Simulation summary

| formula | space group | method | result |
|---|---|---|---|
| CeRh2O5 | Pnma | r2SCAN meta-GGA | average net Bader charge per Ce atom 2.35 e; average net Bader charge per Rh atom 1.40 e; average net Bader charge per O atom -1.03 e |
| CaMg2Cu | Cmcm | r2SCAN meta-GGA | average net Bader charge per Ca atom 1.29 e; average net Bader charge per Mg atom 0.84 e; average net Bader charge per Cu atom -2.96 e |
| double perovskite Ba2NdNbO6 | - | r2SCAN meta-GGA | average net Bader charge per Ba atom 1.58 e; average net Bader charge per Nd atom 2.17 e; average net Bader charge per Nb atom 2.87 e; average net Bader charge per O atom -1.37 e |
| Y12Ru6Bi | Im-3 | r2SCAN meta-GGA | average net Bader charge per Y atom 1.29 e; average net Bader charge per Ru atom -2.12 e; average net Bader charge per Bi atom -2.02 e |
| WPd12Sn3 | P4/mmm | r2SCAN meta-GGA | average net Bader charge per W atom 1.12 e; average net Bader charge per Pd atom -0.30 e; average net Bader charge per Sn atom 0.83 e |
| YSc3Pd2 | Pmc2_1 | r2SCAN meta-GGA | average net Bader charge per Y atom 1.45 e; average net Bader charge per Sc atom 1.39 e; average net Bader charge per Pd atom -2.81 e |
| EuSnP | P4/nmm | r²SCAN+rVV10 | average net Bader charge per Eu atom 1.45 e; average net Bader charge per Sn atom 0.03 e; average net Bader charge per P atom -1.48 e |
| ZnGaAl5 | P4/mmm | r2SCAN meta-GGA | average net Bader charge per Zn atom -1.38 e; average net Bader charge per Ga atom -0.84 e; average net Bader charge per Al atom 0.44 e |